Simulation summary

Formula	Symmetry	Case	Functional	Remark	Result
LiLuSi2O6	R-3	-	DFT (LDA)	-	directionally averaged hole effective mass (harmonic mean) 1.636 m0
LaOBr	#129	under 1.5 GPa	LDA+SOC	without LO-TO splitting	highest Γ-point phonon frequency 455 cm⁻¹